MACE-MPA-0 (machine-learned potential) run on cubic RbSrLaMoO6 (F-43m) finished: lowest optical phonon at the zone centre (negative if imaginary) = -163.0 cm⁻¹
PET-OMat-S (machine-learned potential) run on CsKBr2 (P-3m1), +1.5% biaxial strain in the (0001) plane finished: lowest optical phonon at the zone centre (negative if imaginary) = 45.13 cm⁻¹